Simulation summary

Formula	Space group	System	Method	Remark	Result
CdPb3Zr5	P6_3/mcm	cell and coordinates from the r²SCAN meta-GGA	r2SCAN with spin–orbit coupling + Boltzmann transport with a constant mean free path	the same calculation in r2SCAN missed its lab check; so anisotropic that a polycrystal's value can lie far from the mean	weak-field ordinary Hall coefficient at 295 K with the magnetic field along the a axis -5.37 ×10⁻¹⁰ m³/C; ordinary Hall resistivity per unit field ρ_H/B at 295 K for weak B along c (negative for electron-like conduction) 14.9 ×10⁻¹⁰ m³/C; 295 K ordinary Hall coeff. (low field, avg. over directions, − for electrons, + for holes) 1.37 ×10⁻¹⁰ m³/C
the reaction Ti(N(CH3)2)2* → Ti(N(CH3)2)* + N(CH3)2* on Si/Ti-terminated C54-TiSi2(131) (axes a < b < c)	-	-	rev-vdW-DF2	this method missed its lab check	activation energy (E_a) relative to the adsorbed reactant state 1.71 eV
Rh vacancy at the Al-terminated RhAl(111) surface (CsCl structure)	-	bulk-truncated surface, most stable termination	RPBE + transition-state theory with r2SCAN vibrations	the same calculation in r2SCAN missed its lab check on pure metals' adatoms; this ideal face wouldn't be stable in equilibrium	log10 D of the defect itself, not weighted by its concentration, in cm²/s at 300 °C -20.8; log10(δD_s / cm³ s⁻¹) at 100 °C, stoichiometric crystal -48.2; log10(δD_s / cm³ s⁻¹) at 300 °C, stoichiometric crystal -35.4; log10(δD_s / cm³ s⁻¹) at 400 °C, stoichiometric crystal -31.9
gas-phase dissociative ionization e⁻ + Si(NMe2)2(OEt) → Si(NMe2)(OEt)⁺ + NMe2 + 2 e⁻	-	-	B2GP-PLYP-D3(BJ)//ωB97X-D3(BJ)	not checked against measurements	thermochemical threshold E_th(0 K) 9.73 eV